Calculated properties

* freestanding ZrO2 membrane with (100) faces and 8 cation layers, derived from the tetragonal P42/nmc polymorph, Miller indices referred to a 3.6 × 3.6 × 5.2 Å cell, 5 H2O adsorbed per 37 Å² surface cell on each side: PBEsol on r2SCAN+rVV10 geometries (remark: not checked against measurements; some molecules are loosely bound and turn easily; sensitive to the arrangement of H) magnitude of the vacuum potential step across the slab 0.01 eV
* substrate-free HfO2 film 8 cation layers thick, cut parallel to the (110) plane of the monoclinic P21/c crystal, surface loading of 1 H2O for every 38 Å² of each face: r2SCAN+rVV10 (remark: not checked against measurements; sensitive to the arrangement of H) magnitude of the vacuum potential step across the slab 0.00 eV, ionisation energy minus that of the adsorbate-free film (taken from the bulk valence band edge, mean of both sides) 0.73 eV